Q: What does PET-OMAD-S (machine-learned potential) give for Ti3MoN2 (Imm2)?
A: The ΔH_f is -1.2 eV/atom.

Task: estimate the r2SCAN+D4 result for In3GaO6 (R3) (remark: doubtful: it includes the strain energy of another functional's geometry).
Answer: ΔH_f -1.9 eV/atom

Task: estimate the DFT-LDA result for ordered Ga0.25Al0.75P (#9).
Answer: ΔH_f -0.6 eV/atom

Task: estimate the GGA-PBE result for NbTaScLuO8 (#3) (remark: doubtful: it includes the strain energy of another functional's geometry).
Answer: ΔH_f -3.1 eV/atom

Task: estimate the GGA-PBE result for ordered PbSe0.2Te0.8 (#166) (remark: doubtful: it includes the strain energy of another functional's geometry).
Answer: ΔH_f -0.4 eV/atom

Q: What does DFT-LDA give for GeSi3C3Sn (#25)?
A: The ΔH_f is 0.3 eV/atom.

Task: estimate the PBE+D3(BJ) result for a 2D sheet of WTaS2Se2 (#8) (1 layer).
Answer: ΔH_f -0.7 eV/atom

Q: What does MS2 give for a 2D sheet of ReVS4 (remark: doubtful: it includes the strain energy of another functional's geometry)?
A: The ΔH_f is -0.8 eV/atom.